Computed values

B3LYP-D4/C-PCM gives the first transition state in the aqueous oxidation of the Si-Si bond of SiH2(OH)-Si(SiH3)3 (a cluster model of silicon) by H2O2 (3 further explicit waters, etchant at 1 mol/L, multistep oxidation; at this point: Si-O forms and H transfer) a Si-Si distance (bond to the leaving group) of 2.367 Å, a magnitude of the imaginary frequency of 348 cm-1, a Si-O distance (forming bond) of 1.999 Å and an angle between the forming bond and the bond to the leaving group of 85 degrees.

B3LYP-D4/C-PCM gives aqueous Si(OH)F2-SiH3 (before any attack on the bond shown by the dash) a Si-Si distance (bond to the leaving group) of 2.332 Å.

B3LYP-D4/C-PCM predicts that the fifth transition state in the aqueous oxidation of the Si-Si bond of SiF3-SiH3 (a cluster model of silicon) by HO2⁻ (3 further explicit waters, etchant at 1 mol/L, multistep oxidation; at this point: Si-O forms, Si-Si breaks, O-O breaks and H transfer) has a Si-Si distance (bond to the leaving group) of 2.457 Å and a magnitude of the imaginary frequency of 419 cm-1.

B3LYP-D4/C-PCM gives the intermediate in the aqueous oxidation of the Si-Si bond of Si(AsH2)(SiH3)(OH)-SiH3 (a cluster model of silicon with arsenic) by HO2⁻ (3 further explicit waters, etchant at 1 mol/L, multistep oxidation; at this point: adduct) a Si-Si distance (bond to the leaving group) of 2.354 Å.